Computed values

Calculations on Ca on Mg's site in MgAl2O4 spinel in Fd-3m with r²SCAN with HSE06 band edges + a polaron self-interaction correction (remark: the host's gap may be too narrow) yield a transition level above valence band (+1/0) of 0.99 eV and a transition level below conduction band (+1/0) of 6.19 eV.